DFT results

* gaseous Mo(O2CH)2⁻, sextet, rearranged, anion of: bis(formato)molybdenum: ωB97M-V//ωB97X-D3(BJ) (remark: a ground state's spin is unsure) ΔEel(sextet → quartet) 0.04 eV
* single Cu adatom at an A step (with a square microfacet) of Ni(111): transition-state theory on r2SCAN+rVV10 with RPBE's prefactor (remark: this method missed its lab check on barriers) k_terrace per path for hopping (T = 25 °C) 6.2e+10 s⁻¹
* wurtzite Al0.67Sc0.33N(0001) film sandwiched between two Mo(110) electrodes under short-circuit boundary conditions, 8 cation planes thick, ordered alloy with zigzag chains of the rarer cation, bcc Mo strained to fit the film, abrupt single-domain model, with 1 N added for each outermost cation at its top interface, polarized away from the top interface, planes counted from the interface that the polarization points away from: r2SCAN+rVV10 (remark: not checked against measurements; an electrode reconstructed) cation–anion polar displacement along the film normal in cation plane 1 0.43 Å, cation–anion polar displacement along the film normal in cation plane 2 0.48 Å, cation–anion polar displacement along the film normal in cation plane 3 0.48 Å, cation–anion polar displacement along the film normal in cation plane 4 0.48 Å, cation–anion polar displacement along the film normal in cation plane 5 0.48 Å, cation–anion polar displacement along the film normal in cation plane 6 0.48 Å
* initially bare AlN(10-10), after adsorbing 8.6 F per nm², reaction HF(g) → F(surface) + 1/2 H2(g), 0.93 nm² cell: RPBE//r2SCAN+rVV10 (remark: not checked against measurements; a rebuilt layer, which a real surface needn't reach) cumulative average reaction energy up to this coverage, starting from zero -1.23 eV
* process TaO(NH2)(g) + e⁻ → Ta(NH2)(g) + O⁺(g) + 2e⁻: B2GP-PLYP-D3(BJ)//ωB97X-D3(BJ) (remark: not checked against measurements; spin-contaminated) thermodynamic energy threshold E_thr at 0 K 21.79 eV
* gaseous Hf(NCO)⁻, triplet, anion of: (isocyanato)hafnium: ωB97X-D3(BJ) zero-point vibrational energy (ZPVE) 0.335 eV, lowest harmonic vibrational wavenumber 65 1/cm, highest vibrational frequency in the harmonic approximation 2285 1/cm
* single gas-phase pair of neutral Zr and Cd atoms, lowest-energy spin-unrestricted solution found: scalar-relativistic r2SCAN N↑ − N↓ at 0.3 Å separation 0.00, N↑ − N↓ at 0.35 Å separation 4, N↑ − N↓ at 0.4 Å separation 0.00, N↑ − N↓ at 0.45 Å separation 2, N↑ − N↓ at 0.5 Å separation 6, N↑ − N↓ at 0.6 Å separation 4
* gas-phase dissociation Mo(iPrCp)2H⁻ → Mo(iPrCp)H + iPrCp⁻: ωB97M-V//ωB97X-D3(BJ) (remark: not checked against measurements; a ground state's spin is unsure) E_diss at 0 K 3.99 eV
* clean ruthenium (0001) surface, reaction Ru(tmm)(CO)3 → C7H5O3Ru* + H* (by C-H scission; Ru(tmm)(CO)3 = tricarbonyl(trimethylenemethane)ruthenium) at a full inhibitor layer of pivalic acid (bound by tBuCOOH → C5H9O2* + ½ H2; 3.8 per nm²), 1.57 nm² periodic slab, gas held at 10 Pa: transition-state theory on rev-vdW-DF2//r2SCAN+rVV10 (remark: not checked against measurements; assumes that the H is carried off; from a constrained structure, not a true saddle; the inhibitors move aside, over an unknown barrier; the top may be a constrained point on the way into the layer; with estimated vibrations) log10 of the site-normalized net reaction rate in s⁻¹ at 150 °C, with competing channels neglected -19.8, log10 of the site-normalized net reaction rate in s⁻¹ at 250 °C, with competing channels neglected -16.3, log10 of the site-normalized net reaction rate in s⁻¹ at 350 °C, with competing channels neglected -13.9
* tetragonal (P4mm) BaTiO3(001) sandwiched between short-circuited Au(001) electrodes, 16 cation planes thick, ending in TiO2 below and BaO above, fcc Au strained to fit the film, abrupt single-domain model, polarized toward the top interface, planes counted from the interface that the polarization points away from: r2SCAN+rVV10 (remark: not checked against measurements) layer-projected DOS at the Fermi energy, cation layer 13 0.00066 per eV per cation, layer-projected DOS at the Fermi energy, cation layer 14 0.00021 per eV per cation, layer-projected DOS at the Fermi energy, cation layer 15 0.0087 per eV per cation, layer-projected DOS at the Fermi energy, cation layer 16 0.020 per eV per cation
* the Al adatom on fcc Al(110), in a larger cell of 160 sites, ideal cut: PBEsol (remark: the same calculation in r2SCAN missed its lab check; this ideal face wouldn't be stable in equilibrium) Em (∥ [-110]) 0.38 eV, migration energy Em for motion across [-110] 0.38 eV
* hexagonal TaB2 (No. 191), H interstitial migration, highest-energy transition state of (001) in-plane migration, H neighboring 2 B: r²SCAN (remark: the real crystal is probably full of vacancies, unlike this ideal one) H Bader charge -0.60 e, hydrogen atomic volume V from Bader partitioning 3.2 Å³
* BH2 + NH2 dissociation channel of the isolated BH2(NH2) molecule: PBE0-D3(BJ)//ωB97X-D3(BJ) (remark: not checked against measurements) bond dissociation energy D_0 5.95 eV
* HfF4(100), reaction Hf* + F* + HCOOH(g) → Hf(HCOO)* + HF(g) at a top Hf atom (originally bonded to 6 F), surface unit cell of 1.52 nm²: HSE06-D3(BJ)//r2SCAN+rVV10 (remark: not checked against measurements) ligand uptake energy (negative = exothermic) -0.47 eV
* amorphous In-Ga-Zn oxide (In:Ga:Zn = 4:2:3), Ga atom (bonded to 4 O at 1.78 to 1.92 Å), defect-free, quenched sample 4: HSE06 on r2SCAN geometries (remark: such values missed their lab check; a learned potential made the glass) gallium-71 quadrupolar coupling C_Q -26.4 MHz
* bare NiAl(110), O atom (bonded to S, and to Al and Ni of the surface) of intact adsorbed SO2, coverage 1.08 per nm²: r2SCAN ΔSCF on r2SCAN+rVV10 geometries (remark: not checked against measurements) ΔEB(O 1s) relative to S-bonded O in SO2 gas with the surface's pre-adsorption work function added -4.13 eV, initial-state part of BE(O 1s) + Φ(adsorbate-free surface) − BE(1s of S-bonded O in SO2 gas) -0.36 eV, final-state component ΔE_final of the O 1s shift from O bonded to S in SO2 gas, after addition of the work function of the surface without adsorbate -3.77 eV